DFT results

Crystal  Method  Separation between the metal and substrate slabs [Å]
Ag (001) on MgWO4 (−111)  r2SCAN+rVV10  1.75